Calculated properties

compound  case  method  remark  Hf 4f7/2 core ionization energy (relative to the vacuum level of the surface with no adsorbate, calibrated using one experimental peak) [eV]
bare (001) surface of monoclinic HfO₂  surface Hf atom (bonded to 5 O, and to F of the adsorbate; 0.9 Å below the adsorbate-free surface's top heavy atom; Hf-O 2.01 to 2.19 Å, Hf-adsorbate F 2.12 Å) beside reacted hexafluorobutadiene (split into C4F4 (on Hf and O) and 2 × F (on Hf)), surface concentration Γ = 0.95 nm⁻²  HSE06 ΔSCF on r2SCAN+rVV10 geometries  its lab check passed, but had no case like this; the surface is metastable, as it has a lower form; its calibration, in a metal, may not carry over; other products may be lower; less sure for a transition metal in a compound  21.78